{"compound": "AlB2-type YB2", "system": "bismuth incorporated on the yttrium sublattice, substituted fraction x = 1/8", "method": "TM", "remark": "doubtful: it includes the strain energy of another functional's geometry", "substitution energy [eV]": 3.6}
{"compound": "RuMoNb6", "space_group": "I4/mmm, No. 139", "system": "gold incorporated on the ruthenium sublattice, substituted fraction x = 1/4", "method": "DFT (r2SCAN)", "substitution energy [eV]": 1.0}
{"compound": "Fe3Mn13", "space_group": "Amm2, No. 38", "system": "nickel incorporated on the iron sublattice (next to 2 Fe and 10 Mn), substituted fraction x = 1/6", "method": "DFT (r2SCAN)", "remark": "doubtful: the cells may be in different spin or electronic states, so their differences needn't come from the stated change", "substitution energy [eV]": -0.6}
{"compound": "Rb2Cs2OBr2", "space_group": "I4/mmm, No. 139", "system": "sulfur incorporated on the oxygen sublattice, substituted fraction x = 1/5", "method": "SevenNet-0 (machine-learned potential)", "substitution energy [eV]": 0.6}
{"compound": "Ti6VSb2", "space_group": "P-62m", "system": "Sn substituting for Sb, 1 in 6", "method": "hybrid DFT (HSE06)", "substitution energy [eV]": 0.7}
{"compound": "Zn4Cd2S3Se3", "space_group": "Pm, No. 6", "system": "mercury incorporated on the zinc sublattice (site 1 of 4), substituted fraction x = 1/8", "method": "DFT (LDA)", "remark": "doubtful: it includes the strain energy of another functional's geometry", "substitution energy [eV]": 0.9}
{"compound": "chalcopyrite ZnSiP2", "space_group": "I-42d", "system": "Pt substituting for Si, 1 in 10", "method": "DFT (PBEsol)", "substitution energy [eV]": 1.5}
{"compound": "Ga2Zn2Pt2Mg", "space_group": "R-3m, No. 166", "system": "aluminum incorporated on the platinum sublattice, substituted fraction x = 1/8", "method": "optB88-vdW", "remark": "doubtful: it includes the strain energy of another functional's geometry", "substitution energy [eV]": 2.0}
{"compound": "Al4P2AsSb", "space_group": "Amm2", "system": "Te substituting for As, 1 in 6", "method": "GAM", "remark": "doubtful", "substitution energy [eV]": 1.1}
{"compound": "La4PdAg3", "space_group": "P4/mmm", "system": "Au substituting for Ag (14-fold site), 1 in 12", "method": "SG4", "remark": "doubtful: it includes the strain energy of another functional's geometry", "substitution energy [eV]": -1.1}
{"compound": "Hg5SeTe4", "space_group": "I-4, No. 82", "system": "gallium incorporated on the mercury sublattice (next to 4 Te), substituted fraction x = 1/15", "method": "PET-OMat-S (machine-learned potential)", "substitution energy [eV]": -0.4}
{"compound": "CdK2AsH", "space_group": "P2_1/m, No. 11", "system": "indium incorporated on the cadmium sublattice, substituted fraction x = 1/8", "method": "DFT (PBEsol)", "substitution energy [eV]": 0.7}
{"compound": "Zn2Cd2S3Te", "space_group": "Pm, No. 6", "system": "copper incorporated on the zinc sublattice (next to 3 S and 1 Te), substituted fraction x = 1/8", "method": "DFT (r2SCAN)", "substitution energy [eV]": 1.7}
{"compound": "AuPd", "space_group": "C2/m, No. 12", "system": "copper incorporated on the gold sublattice, substituted fraction x = 1/18", "method": "DFT (r2SCAN)", "substitution energy [eV]": 0.0}
{"compound": "SnCdCu2S2Se2", "space_group": "Fmm2, No. 42", "system": "bismuth incorporated on the selenium sublattice, substituted fraction x = 1/8", "method": "r2SCAN+D3(BJ)", "substitution energy [eV]": 2.0}
{"compound": "BeCN2", "space_group": "I-4m2", "system": "B substituting for C, 1 in 9", "method": "GAM", "substitution energy [eV]": 1.5}
{"compound": "SnNiNb", "space_group": "P6_3/mmc, No. 194", "system": "zinc incorporated on the tin sublattice, substituted fraction x = 1/12", "method": "PET-OMat-S (machine-learned potential)", "substitution energy [eV]": 0.1}
{"compound": "WMo3S4Te4", "space_group": "P-6m2", "system": "Se substituting for S (next to 3 Mo), 1 in 16", "method": "r2SCAN+rVV10", "substitution energy [eV]": 0.3}
{"compound": "CdCaRb2F6", "space_group": "Fm-3m, No. 225", "system": "indium incorporated on the cadmium sublattice, substituted fraction x = 1/4", "method": "DFT (r2SCAN)", "substitution energy [eV]": 1.1}
{"compound": "Pt3B", "space_group": "P6_322, No. 182", "system": "oxygen incorporated on the boron sublattice, substituted fraction x = 1/6", "method": "DFT (r2SCAN)", "remark": "doubtful", "substitution energy [eV]": 2.4}
{"compound": "Al5Ag", "space_group": "P4/mmm, No. 123", "system": "cadmium incorporated on the aluminum sublattice (site 1 of 3), substituted fraction x = 1/20", "method": "r2SCAN-L", "remark": "doubtful: it includes the strain energy of another functional's geometry", "substitution energy [eV]": 0.8}
{"compound": "HgCd2MgS4", "space_group": "Pm, No. 6", "system": "bismuth incorporated on the magnesium sublattice, substituted fraction x = 1/4", "method": "PBEsol+D3", "remark": "doubtful: it includes the strain energy of another functional's geometry", "substitution energy [eV]": 4.0}
{"compound": "Sn3Pd4LaBa2", "space_group": "C222, No. 21", "system": "strontium incorporated on the barium sublattice, substituted fraction x = 1/6", "method": "r2SCAN+SOC", "remark": "doubtful: it includes the strain energy of another functional's geometry", "substitution energy [eV]": 0.0}
{"compound": "V2MgO4", "space_group": "Imma, No. 74", "system": "antimony incorporated on the magnesium sublattice, substituted fraction x = 1/4", "method": "BEEF-vdW", "remark": "doubtful: it includes the strain energy of another functional's geometry", "substitution energy [eV]": 6.1}